Relaxed structures from a DFT study of these cases:
- N on O's site with added H near the interface of amorphous Al2O3 on amorphous InGa3Zn2O8
- N on O's site near the interface of amorphous Al2O3 on amorphous InGa3Zn2O8

They can include metastable forms and reference structures, such as a clean host or a free molecule. Learned potentials proposed many of the starting structures, and made any amorphous part.

A periodic cell (Al52Ga30HIn10NO157Zn20, charge +6), relaxed in r2SCAN:
271
Lattice="11 0 0 0 11 0 0 0 25.3497" pbc="T T T"
Ga 8.506 3.937 0.041
Ga 5.364 5.082 0.285
O 0.352 10.049 0.252
In 2.512 3.924 0.452
O 7.861 9.082 0.511
Zn 3.675 0.834 0.778
Ga 9.642 9.19 0.802
O 9.108 5.415 1.032
O 6.362 6.619 1.01
Ga 3.199 7.274 1.044
Zn 8.045 1.062 1.14
In 0.039 6.291 1.116
O 5.896 3.297 1.19
O 3.771 5.547 1.184
O 1.523 7.974 1.316
O 9.087 2.778 1.42
Zn 0.069 2.974 1.581
O 0.456 1.088 1.804
O 3.111 2.418 1.753
Zn 1.397 10.065 1.897
O 9.118 10.645 2.049
O 9.907 7.879 2.204
O 0.786 4.633 2.254
O 6.609 0.744 2.394
O 4.315 8.021 2.377
Zn 8.406 6.581 2.452
O 3.087 10.811 2.496
Ga 5.801 6.953 2.743
Ga 5.837 2.394 2.776
Zn 8.963 3.658 3.082
Ga 10.281 0.508 3.204
In 7.319 9.959 3.187
O 7.221 7.926 3.358
Ga 3.943 9.488 3.424
Ga 2.786 1.787 3.466
O 0.407 9.981 3.683
Ga 10.72 8.21 3.792
O 5.822 5.474 3.865
O 7.2 2.951 4.001
Ga 1.165 4.939 4.013
O 8.896 5.347 3.984
O 0.963 6.88 3.968
O 4.553 2.083 4.065
O 9.812 2.054 4.124
O 1.674 3.007 4.316
O 5.406 10.027 4.403
O 8.634 10.847 4.723
O 3.208 8.709 5.005
Ga 7.929 1.565 5.085
O 2.766 5.342 5.114
Zn 4.518 5.932 5.135
O 2.755 0.623 5.23
In 7.329 4.698 5.216
Zn 1.715 9.985 5.158
O 9.771 8.055 5.323
Zn 2.043 7.175 5.545
Ga 4.637 0.996 5.609
O 0.176 4.754 5.639
Zn 10.466 2.965 5.724
Zn 9.85 6.165 5.704
Ga 5.098 8.966 5.948
O 6.441 1.004 6.145
In 2.383 3.604 6.2
O 5.292 7.197 6.3
O 8.515 2.861 6.362
In 9.123 9.714 6.443
O 7.028 9.177 6.729
O 8.183 5.746 6.846
O 0.611 10.121 6.774
O 3.904 2.341 6.892
O 5.384 4.526 6.869
Zn 1.752 0.689 7.127
O 0.87 2.463 7.144
Zn 7.025 7.287 7.225
O 4.633 10.319 7.167
O 1.485 7.266 7.348
Ga 6.518 10.721 7.692
N 4.814 4.807 7.917
O 3.575 5.052 7.855
O 9.745 8.474 8.034
Ga 0.566 8.698 7.995
O 8.45 0.13 8.085
In 7.927 2.256 8.277
Ga 4.255 1.792 8.576
Zn 2.684 6.774 8.713
O 2.951 0.466 8.785
O 6.018 1.335 8.755
Zn 8.543 5.235 8.759
Ga 0.205 2.679 8.878
O 4.089 8.015 8.963
O 9.566 3.441 9.104
Ga 3.964 9.842 9.066
O 0.009 0.881 9.194
O 7.357 7.161 9.196
O 7.172 3.903 9.571
Ga 9.029 7.909 9.61
O 5.838 9.921 9.592
O 1.041 9.096 9.722
O 1.409 3.78 9.762
Ga 9.52 0.052 9.914
Ga 5.487 4.374 9.884
O 9.776 6.258 9.927
O 4.245 2.975 10.04
Zn 1.482 10.996 10.177
In 5.72 7.867 10.288
O 8.193 1.273 10.462
O 1.936 6.505 10.522
Zn 6.476 0.426 10.559
O 4.923 5.859 10.691
O 9.055 9.409 10.667
In 0.198 5.21 10.932
O 3.209 9.754 10.932
Ga 2.587 3.086 10.994
In 8.678 3.097 11.285
Ga 1.879 8.382 11.294
O 2.246 1.388 11.503
H 4.908 1.911 11.579
Ga 3.361 5.979 11.649
O 10.748 10.997 11.704
O 10.617 3.341 11.873
O 5.26 1.123 12.04
O 8.185 4.889 12.218
O 3.108 4.284 12.282
O 6.166 7.876 12.266
Zn 3.578 10.943 12.399
Zn 7.762 6.703 12.538
Ga 9.934 9.454 12.479
O 3.119 7.522 12.58
O 0.456 8.238 12.571
Ga 0.918 0.9 12.8
O 0.383 5.432 13.016
O 8.543 8.387 13.166
O 8.233 1.746 13.375
O 6.209 3.519 13.45
Ga 6.389 1.637 13.601
Al 10.902 3.818 13.648
O 2.072 10.68 13.568
Ga 6.798 8.919 13.663
Zn 4.45 4.266 13.752
Al 0.601 6.934 13.841
O 0.792 2.276 13.943
Al 7.787 4.313 13.852
O 6.331 10.663 14.032
O 9.939 10.363 14.24
Al 3.508 7.418 14.318
O 4.664 6.097 14.384
O 9.345 3.813 14.546
O 7.549 5.891 14.664
Ga 9.232 1.006 14.804
O 2.038 6.54 14.853
O 10.359 7.295 14.993
O 3.496 9.053 14.993
O 6.229 8.038 15.196
O 5.545 1.715 15.322
O 3.382 3.733 15.337
Al 2.212 10.331 15.324
Al 10.15 9.056 15.466
O 0.655 4.096 15.563
Al 5.883 6.272 15.671
Al 6.271 0.178 15.776
Al 1.181 2.291 15.765
Al 2.186 5.002 15.759
Al 8.824 6.68 15.764
O 2.345 0.99 15.945
O 0.727 9.586 16.044
O 7.998 0.419 16.101
O 10.4 1.841 16.088
O 8.654 8.472 16.184
Al 4.761 3.055 16.259
Al 9.821 3.622 16.381
O 5.856 4.494 16.427
Al 4.188 9.03 16.649
O 9.139 5.257 16.777
Al 6.998 8.541 16.791
O 5.713 9.876 16.759
O 4.244 7.31 16.936
O 8.121 2.973 16.988
O 7.061 6.62 17.117
Al 7.442 4.601 17.297
O 2.945 10.065 17.306
O 2.38 5.257 17.476
Al 8.109 1.346 17.638
O 4.333 2.147 17.681
O 1.577 2.56 17.67
Al 2.768 1.01 17.83
Al 1.162 9.53 17.818
Al 2.994 6.817 18.107
O 10.453 3.564 18.224
O 1.546 7.827 18.195
O 6.616 0.728 18.36
O 1.123 0.213 18.53
Al 0.055 1.801 18.55
O 7.21 8.711 18.527
O 10.48 9.139 18.51
O 9.482 0.863 18.627
Al 1.366 4.229 18.568
Al 7.515 6.962 18.922
O 7.687 4.791 19.037
O 9.252 6.794 19.075
Al 5.178 1.631 19.193
Al 9.619 4.994 19.162
Al 10.957 7.467 19.15
O 0.419 5.614 19.296
Al 6.544 10.164 19.436
Al 9.588 10.279 19.524
O 3.536 0.833 19.57
O 3.713 6.693 19.683
O 4.976 9.31 19.747
O 6.204 6.488 20.011
O 6.02 2.957 20.139
O 2.403 4.035 20.051
O 0.743 1.938 20.204
Al 6.338 4.742 20.438
O 8.063 10.134 20.405
Al 1.236 0.163 20.468
O 5.77 0.493 20.642
O 2.33 9.709 20.628
Al 5.111 7.778 20.672
Al 4.008 10.463 20.723
Al 3.194 5.463 20.807
O 9.795 4.599 20.865
O 0.278 7.624 20.863
O 10.63 10.505 20.872
Al 1.676 2.925 21.286
Al 0.289 5.76 21.41
Al 6.581 1.835 21.474
O 4.656 4.768 21.556
Al 1.905 8.136 21.595
O 2.018 6.259 21.794
O 6.438 8.34 21.827
O 7.343 4.81 21.94
O 8.292 2.127 21.958
O 3.821 8.023 21.955
Al 7.757 9.43 22.013
Al 8.858 3.848 22.1
O 1.308 0.496 22.277
O 3.045 2.406 22.337
O 0.824 4.021 22.288
Al 10.861 10.246 22.609
O 4.158 10.777 22.601
Al 4.369 3.481 22.74
O 9.339 9.043 22.743
O 5.765 2.43 22.91
O 10.445 6.027 22.991
O 7.223 10.878 23.027
Al 2.78 0.784 23.115
O 1.08 8.952 23.076
Al 6.845 5.742 23.334
Al 8.513 1.122 23.451
Al 9.599 7.444 23.492
Al 4.394 7.861 23.583
O 9.461 3.789 23.79
Al 0.173 4.402 23.846
Al 5.562 10.642 23.756
O 10.137 0.511 23.852
O 7.912 7.005 23.947
O 5.316 6.382 23.964
O 5.544 8.978 24.413
O 4.29 3.719 24.522
O 6.864 4.414 24.583
O 3.003 7.999 24.689
O 2.275 0.615 24.782
O 7.691 1.904 24.802
Al 5.94 2.527 24.781
Al 1.218 8.551 24.798
O 5.204 0.864 24.99
O 0.666 2.79 25.019
O 1.19 5.339 24.981
O 10.494 7.815 24.981
Al 0.527 0.921 25.145
Al 6.844 7.91 25.108

A periodic cell (Al52Ga30HIn10NO157Zn20, charge +6), relaxed in r2SCAN:
271
Lattice="11 0 0 0 11 0 0 0 25.3497" pbc="T T T"
Ga 8.52 3.945 0.048
In 2.535 3.791 0.25
O 0.446 10.173 0.205
Ga 5.344 5.048 0.261
O 7.845 9.101 0.681
Zn 3.75 0.793 0.798
Ga 9.688 9.249 0.848
O 9.034 5.489 0.976
O 6.297 6.596 1.02
Ga 3.155 7.176 1.007
O 5.856 3.27 1.139
O 3.699 5.438 1.075
Zn 8.16 1.159 1.173
In 0.001 6.24 1.172
O 1.459 7.813 1.24
Zn 0.196 2.673 1.45
O 9.194 2.821 1.412
O 2.997 2.397 1.656
Zn 1.302 10.436 1.901
O 9.309 10.763 2.021
O 9.896 7.903 2.221
O 6.693 0.773 2.362
O 0.353 4.505 2.426
O 4.226 7.85 2.392
O 3.139 10.693 2.35
Zn 8.415 6.576 2.484
O 0.767 1.237 2.647
Ga 5.818 2.382 2.738
Ga 5.795 6.947 2.771
In 7.363 9.922 2.997
Zn 9.366 3.797 3.062
O 7.245 7.901 3.337
Ga 3.902 9.398 3.324
Ga 2.521 1.87 3.392
Ga 10.23 0.495 3.511
O 0.412 9.918 3.734
Ga 10.717 8.194 3.806
O 4.4 2.088 3.878
O 7.103 2.988 3.966
O 8.921 5.396 4.033
O 5.826 5.598 4.032
O 0.954 6.857 3.972
Ga 1.093 4.952 4.069
O 5.464 9.857 4.17
O 9.704 2.147 4.269
O 1.741 3.194 4.415
O 8.65 10.874 4.638
Ga 7.851 1.617 5.017
O 3.233 8.734 4.988
O 2.691 0.674 5.211
In 7.366 4.657 5.21
Zn 4.481 5.902 5.243
Zn 1.735 9.99 5.165
O 2.712 5.469 5.269
O 9.787 8.091 5.361
Ga 4.51 1.232 5.505
Zn 1.995 7.264 5.572
O 0.143 4.798 5.774
Zn 9.826 6.218 5.771
Ga 5.159 9.088 5.812
O 6.298 0.986 5.95
Zn 10.325 3.049 5.88
In 2.241 3.759 6.348
O 8.345 2.939 6.375
In 9.151 9.791 6.423
O 5.152 7.311 6.525
O 7.014 9.193 6.582
O 0.583 10.179 6.784
O 3.829 2.453 6.86
O 5.374 4.618 6.909
O 8.155 5.79 6.864
Zn 1.757 0.752 7.054
O 4.635 10.299 7.126
O 0.793 2.47 7.207
Zn 7.186 7.41 7.239
O 1.474 7.385 7.395
H 4.676 7.494 7.413
Ga 6.496 10.797 7.552
O 8.346 0.224 7.814
O 3.578 5.14 7.92
N 4.811 4.867 7.971
Ga 0.515 8.791 8.048
O 9.694 8.535 8.069
In 7.936 2.25 8.309
Ga 4.247 1.838 8.519
O 2.975 0.471 8.699
O 5.996 1.359 8.672
Zn 8.517 5.278 8.783
Zn 2.596 6.82 8.795
O 4.148 7.967 8.813
Ga 0.196 2.672 8.967
Ga 4.029 9.836 8.969
O 9.558 3.463 9.102
O 7.379 7.21 9.211
O 10.979 0.884 9.325
O 5.856 9.926 9.539
O 7.167 3.928 9.587
Ga 9.05 7.952 9.676
O 1.407 3.814 9.777
O 0.96 9.141 9.807
O 4.197 3.055 9.914
Ga 5.483 4.385 9.937
O 9.777 6.278 9.96
Zn 1.596 0.002 10.083
Ga 9.632 0.111 10.306
In 5.736 7.913 10.302
O 8.171 1.266 10.434
Zn 6.329 0.51 10.563
O 1.949 6.562 10.593
O 4.921 5.902 10.703
O 9.072 9.407 10.79
O 3.255 9.714 10.845
Ga 2.652 3.094 10.967
In 0.216 5.229 10.957
In 8.666 3.125 11.221
O 2.21 1.395 11.409
Ga 1.898 8.432 11.362
Ga 3.392 6.018 11.717
O 10.628 0.052 11.923
O 10.607 3.343 11.874
O 5.277 1.01 12.06
O 3.094 4.301 12.267
O 8.163 4.794 12.268
O 6.191 7.831 12.272
Zn 3.681 10.998 12.307
Zn 7.713 6.58 12.594
O 0.492 8.257 12.646
Ga 9.922 9.382 12.616
O 3.147 7.555 12.654
Ga 0.982 0.958 12.773
O 0.426 5.44 13.035
O 8.572 8.234 13.223
Ga 6.288 1.566 13.512
O 8.177 1.929 13.529
O 6.149 3.478 13.485
O 2.12 10.686 13.467
Al 10.936 3.823 13.64
Zn 4.41 4.191 13.733
Ga 6.846 8.857 13.67
O 0.885 2.321 13.936
Al 7.814 4.072 13.876
Al 0.658 6.93 13.887
O 6.538 10.597 14.072
O 9.867 10.303 14.336
O 4.653 6.026 14.395
Al 3.569 7.418 14.405
O 9.439 3.863 14.592
O 7.585 5.745 14.682
Ga 9.226 1.001 14.834
O 2.082 6.533 14.896
O 3.497 9.089 15.021
O 10.422 7.272 15.053
O 6.219 7.931 15.165
Al 2.197 10.337 15.219
O 5.542 1.617 15.304
O 3.374 3.671 15.356
O 0.701 4.093 15.631
Al 5.965 6.14 15.585
Al 10.148 9.019 15.566
Al 8.879 6.601 15.722
Al 6.355 0.133 15.768
Al 1.232 2.296 15.768
Al 2.236 4.989 15.782
O 2.343 0.946 15.941
O 0.763 9.584 16.036
O 10.446 1.836 16.081
O 8.059 0.398 16.164
Al 4.788 2.976 16.219
O 8.633 8.368 16.189
Al 9.885 3.624 16.393
O 5.881 4.407 16.416
Al 4.173 9.075 16.685
O 5.746 9.83 16.732
O 9.187 5.254 16.844
Al 6.961 8.436 16.762
O 4.179 7.359 16.935
O 8.176 2.97 16.995
O 7.018 6.533 17.127
Al 7.457 4.581 17.299
O 2.972 10.085 17.421
O 2.397 5.264 17.498
Al 8.14 1.353 17.657
O 4.344 2.104 17.66
O 1.607 2.53 17.702
Al 2.788 0.978 17.838
Al 1.187 9.55 17.811
Al 2.976 6.842 18.107
O 1.531 7.847 18.216
O 6.636 0.713 18.342
O 10.502 3.554 18.266
O 7.192 8.658 18.497
O 10.46 9.146 18.456
O 1.12 0.2 18.59
Al 0.094 1.791 18.586
Al 1.363 4.237 18.551
O 9.5 0.885 18.674
Al 7.507 6.926 18.907
O 7.706 4.766 19.049
O 9.244 6.8 19.121
Al 10.947 7.484 19.14
Al 5.194 1.614 19.159
Al 9.623 4.998 19.159
O 0.418 5.632 19.309
Al 6.554 10.128 19.37
Al 9.595 10.274 19.502
O 3.562 0.839 19.583
O 3.69 6.72 19.691
O 4.987 9.284 19.737
O 2.397 4.05 20.034
O 6.18 6.459 19.978
O 6.03 2.94 20.111
O 0.759 1.904 20.281
Al 6.337 4.73 20.417
O 8.064 10.075 20.372
Al 1.229 0.166 20.535
O 5.802 0.463 20.603
Al 5.086 7.741 20.652
Al 4.063 10.468 20.697
Al 3.19 5.47 20.795
O 2.355 9.783 20.754
O 9.806 4.604 20.881
O 0.308 7.663 20.851
O 10.645 10.467 20.867
Al 1.71 2.958 21.268
Al 6.599 1.81 21.417
Al 0.287 5.79 21.378
O 4.657 4.745 21.503
Al 1.934 8.125 21.626
O 2.011 6.248 21.796
O 6.402 8.246 21.838
O 8.297 2.102 21.92
O 7.33 4.813 21.935
O 3.814 7.997 21.964
Al 7.702 9.352 21.96
Al 8.829 3.831 22.077
O 3.098 2.348 22.233
O 0.865 4.016 22.302
O 1.255 0.509 22.52
Al 10.713 9.993 22.542
O 9.268 8.88 22.646
O 4.259 10.722 22.563
Al 4.417 3.436 22.66
O 5.804 2.384 22.867
O 10.472 6.045 22.999
O 7.227 10.8 22.998
Al 2.928 0.747 23.051
O 1.042 8.89 23.095
Al 6.821 5.739 23.339
Al 8.469 1.066 23.4
Al 9.554 7.39 23.556
Al 4.413 7.831 23.588
O 10.032 0.316 23.679
O 9.443 3.802 23.763
Al 0.112 4.447 23.784
Al 5.604 10.592 23.777
O 5.263 6.309 23.937
O 7.875 6.992 24.017
Al 0.686 0.814 24.376
O 4.304 3.655 24.424
O 5.582 8.931 24.437
O 6.867 4.388 24.568
O 2.464 0.605 24.709
Al 5.978 2.5 24.75
O 3.019 8.009 24.686
O 7.739 1.887 24.778
Al 1.225 8.561 24.849
O 0.647 2.553 24.904
O 5.271 0.836 24.978
O 10.438 7.902 24.999
O 1.077 5.17 25.064
Al 6.864 7.911 25.209

A periodic cell (Al52Ga30HIn10NO157Zn20, charge +6), relaxed in r2SCAN:
271
Lattice="11 0 0 0 11 0 0 0 25.3497" pbc="T T T"
Ga 8.492 3.993 0.062
Ga 5.343 5.087 0.208
In 2.542 3.81 0.333
O 0.394 10.02 0.261
O 7.827 9.048 0.689
Zn 3.74 0.733 0.797
Ga 9.666 9.191 0.822
O 6.268 6.63 0.981
O 5.932 3.318 1.137
O 3.732 5.429 1.119
O 9.033 5.476 1.088
Ga 3.169 7.168 1.089
Zn 8.083 1.139 1.161
In 0.001 6.272 1.151
O 1.484 7.849 1.315
O 9.114 2.832 1.426
Zn 0.114 2.954 1.547
O 0.482 1.075 1.79
O 3.114 2.359 1.759
Zn 1.422 10.111 1.906
O 9.168 10.697 2.004
O 3.275 10.336 2.067
O 9.908 7.937 2.269
O 6.641 0.774 2.432
O 0.565 4.619 2.382
Zn 8.465 6.606 2.589
O 4.197 7.679 2.606
Ga 5.955 2.497 2.742
Ga 5.832 6.837 2.754
In 7.363 9.892 2.984
Zn 9.104 3.717 3.1
Ga 10.322 0.513 3.21
O 7.187 7.888 3.393
Ga 3.881 9.315 3.391
Ga 2.886 2.101 3.54
O 0.463 10.022 3.711
Ga 10.759 8.269 3.839
O 5.883 5.354 3.868
O 7.333 2.967 3.957
O 0.945 6.906 4.032
O 4.702 2.301 4.084
Ga 1.119 4.998 4.068
O 8.959 5.361 4.084
O 9.862 2.031 4.176
O 5.385 9.948 4.33
O 1.684 3.122 4.435
O 2.993 0.562 4.676
O 8.606 10.803 4.651
Ga 7.946 1.532 5.034
Zn 4.51 5.846 5.038
Ga 4.836 0.668 5.074
O 3.163 8.773 5.066
O 2.728 5.415 5.16
Zn 1.778 10.217 5.233
In 7.37 4.654 5.265
O 9.772 8.068 5.348
Zn 2.064 7.246 5.586
Zn 10.38 2.972 5.8
O 0.154 4.764 5.765
Zn 9.83 6.204 5.802
O 6.391 0.973 6.026
Ga 5.012 8.909 5.974
O 5.256 7.137 6.232
H 4.472 2.762 6.348
O 8.444 2.834 6.377
In 2.104 3.839 6.394
In 8.972 9.675 6.392
O 6.922 9.158 6.747
O 0.591 10.075 6.748
O 3.696 2.441 6.832
O 5.278 4.507 6.832
O 8.157 5.748 6.902
O 4.543 10.3 7.131
O 0.746 2.483 7.262
Zn 6.932 7.251 7.254
O 1.395 7.195 7.369
Zn 1.224 0.62 7.608
Ga 6.388 10.732 7.68
O 3.507 5.13 7.839
N 4.75 4.913 7.874
O 8.363 0.154 8.007
Ga 0.495 8.645 7.989
O 9.668 8.562 8.056
In 7.838 2.317 8.324
Ga 4.143 1.779 8.516
O 5.914 1.384 8.634
O 2.85 0.493 8.778
Zn 2.617 6.825 8.774
Zn 8.45 5.264 8.873
O 4.058 8.037 8.935
Ga 0.11 2.737 9.033
Ga 3.871 9.862 9.068
O 10.917 0.874 9.211
O 9.475 3.461 9.206
O 7.305 7.203 9.215
O 7.058 3.957 9.486
Ga 8.976 7.937 9.633
O 5.763 9.997 9.557
Ga 9.319 0.016 9.729
O 1.057 9.077 9.681
O 4.104 3.083 9.834
O 1.366 3.825 9.804
Ga 5.401 4.401 9.879
O 9.75 6.306 9.945
In 5.663 7.933 10.307
Zn 1.368 10.944 10.338
O 8.081 1.28 10.378
Zn 6.237 0.576 10.595
O 1.899 6.522 10.574
O 4.876 5.902 10.677
O 9.057 9.451 10.664
O 3.166 9.787 10.935
Ga 2.617 3.086 10.993
In 0.138 5.233 10.986
Ga 1.892 8.397 11.329
O 2.201 1.411 11.477
In 8.701 2.928 11.461
Ga 3.342 5.984 11.679
O 10.82 0.001 11.76
O 10.648 3.328 11.909
O 5.234 1.126 12.088
O 8.223 4.836 12.211
O 3.125 4.282 12.284
O 6.213 7.855 12.252
Zn 3.669 0.06 12.378
Zn 7.801 6.668 12.5
Ga 9.955 9.484 12.492
O 3.155 7.541 12.593
O 0.476 8.249 12.592
Ga 0.981 0.907 12.859
O 0.376 5.444 13.053
O 8.593 8.353 13.133
O 8.231 1.719 13.335
Ga 6.323 1.599 13.518
O 6.247 3.52 13.51
O 2.165 10.697 13.566
Al 10.939 3.819 13.687
Zn 4.479 4.235 13.739
Ga 6.851 8.893 13.658
Al 7.807 4.309 13.869
Al 0.625 6.95 13.869
O 0.848 2.293 13.978
O 6.452 10.621 14.062
Al 3.549 7.42 14.331
O 9.943 10.369 14.256
O 4.684 6.079 14.389
O 9.363 3.773 14.556
O 7.597 5.895 14.659
Ga 9.24 1.022 14.803
O 2.071 6.54 14.856
O 10.395 7.311 15.03
O 3.524 9.046 15.018
O 6.249 8.016 15.191
O 5.563 1.683 15.304
O 3.409 3.725 15.345
Al 2.259 10.338 15.317
Al 10.175 9.073 15.488
O 0.68 4.107 15.585
Al 5.927 6.25 15.65
Al 6.325 0.169 15.757
Al 1.218 2.297 15.791
Al 2.226 5.003 15.766
Al 8.855 6.687 15.776
O 2.373 0.988 15.966
O 0.763 9.603 16.042
O 8.041 0.438 16.118
O 10.432 1.842 16.101
Al 4.803 3.032 16.24
O 8.668 8.482 16.182
Al 9.85 3.616 16.397
O 5.894 4.483 16.423
Al 4.22 9.036 16.666
O 9.174 5.256 16.779
Al 7.011 8.532 16.784
O 5.749 9.879 16.759
O 8.158 2.977 17.015
O 4.274 7.32 16.964
O 7.097 6.608 17.113
Al 7.473 4.603 17.299
O 2.981 10.069 17.332
O 2.405 5.266 17.486
Al 8.142 1.349 17.652
O 4.37 2.145 17.679
O 1.608 2.561 17.689
Al 2.806 1.005 17.837
Al 1.195 9.538 17.817
Al 3.018 6.827 18.116
O 10.487 3.568 18.244
O 1.567 7.834 18.2
O 6.654 0.722 18.374
O 1.152 0.212 18.549
O 7.229 8.701 18.523
O 10.504 9.144 18.505
O 9.511 0.867 18.65
Al 0.088 1.798 18.565
Al 1.386 4.237 18.568
Al 7.538 6.958 18.918
O 7.72 4.797 19.041
O 9.278 6.799 19.086
Al 5.215 1.625 19.185
Al 9.645 4.999 19.174
Al 10.984 7.476 19.152
O 0.443 5.622 19.311
Al 6.572 10.155 19.428
Al 9.614 10.276 19.528
O 3.576 0.832 19.573
O 3.72 6.708 19.704
O 5.009 9.303 19.767
O 6.214 6.481 19.994
O 6.066 2.95 20.13
O 2.413 4.039 20.058
O 0.76 1.925 20.229
Al 6.366 4.74 20.423
O 8.087 10.117 20.407
Al 1.253 0.151 20.485
O 5.805 0.485 20.647
O 2.361 9.709 20.645
Al 5.131 7.767 20.683
Al 4.039 10.464 20.724
Al 3.212 5.463 20.809
O 9.821 4.608 20.883
O 0.312 7.63 20.868
O 10.65 10.483 20.885
Al 1.689 2.933 21.288
Al 0.313 5.773 21.408
Al 6.634 1.825 21.451
O 4.681 4.75 21.526
Al 1.938 8.132 21.608
O 2.043 6.253 21.812
O 6.481 8.29 21.837
O 7.368 4.829 21.93
O 8.335 2.127 21.968
O 3.845 8.027 21.978
Al 7.779 9.411 22.009
Al 8.873 3.857 22.113
O 1.323 0.46 22.302
O 3.064 2.385 22.313
O 0.846 4.021 22.307
Al 10.889 10.216 22.622
O 4.186 10.771 22.604
Al 4.407 3.445 22.685
O 9.357 9.033 22.752
O 5.808 2.411 22.882
O 10.476 6.045 23.001
O 7.258 10.856 23.037
Al 2.803 0.772 23.114
O 1.1 8.912 23.108
Al 6.855 5.781 23.305
Al 8.542 1.109 23.456
Al 9.607 7.445 23.506
Al 4.396 7.856 23.612
O 9.464 3.828 23.815
Al 0.169 4.427 23.842
Al 5.59 10.638 23.751
O 10.156 0.482 23.87
O 5.299 6.355 23.925
O 7.915 7.029 23.982
O 5.575 8.972 24.417
O 4.316 3.675 24.466
O 6.877 4.436 24.545
Al 5.973 2.518 24.747
O 3.031 7.966 24.747
O 2.316 0.648 24.783
O 7.723 1.911 24.797
Al 1.237 8.505 24.836
O 5.25 0.863 24.98
O 0.687 2.757 25
O 1.157 5.286 25.046
O 10.46 7.817 25.014
Al 0.561 0.887 25.134
Al 6.849 7.914 25.154
